{"formula": "SrH2SiO4", "sg": "I-42d", "xc": "DFT (r2SCAN)", "total magnetic moment per atom [μB per atom]": 0.00}